crystal  functional  remark  migration barrier of the pair of substitutional Cl and a vacancy on Rh sites (along [001]) [eV]  migration barrier of the pair of substitutional Cl and a vacancy on Rh sites (along [1-30]) [eV]  migration barrier of the Cl interstitial or interstitialcy (along [1-30]) [eV]
Cl diffusion along the Σ5 (310)[001] symmetric tilt grain boundary in fcc Rh  RPBE  the same calculation in r2SCAN missed its lab check  1.34  1.35  0.96